DFT results

## TS for the abstraction RhCl3 + GeH3 → RhCl2 + GeH3Cl in the gas phase, doublet path, step 1 of 2
ωB97X-D3(BJ) results
Rh–Cl distance (bond broken in the reaction): 2.26 Å
MBO of the Rh–Cl bond that breaks in the reaction: 0.79
Ge-Cl internuclear distance for the bond formed in going from reactants to products: 2.38 Å
Mayer bond index of the Ge-Cl bond that the reaction creates: 0.54